Calculated properties

Eu₂BiSb₂ (Immm); HSE; calculated band gap 0.00 eV
Sn5Ge2Pb3 (Imm2); optB88-vdW (remark: doubtful: it includes the strain energy of another functional's geometry); heat of formation 0.15 eV/atom
Ga2AlP2As (Cm); DFT-LDA; cell volume per atom 20.6 Å3/atom
Ti₃VAl₂C₂ (P3m1); HSE12; cell volume per atom 13.0 Å3/atom